DFT-r2SCAN gives a sheet of InSbSeTe2 (on the lattice of BiSbSeTe2) a calculated direct gap Eg,dir of 0.960 eV.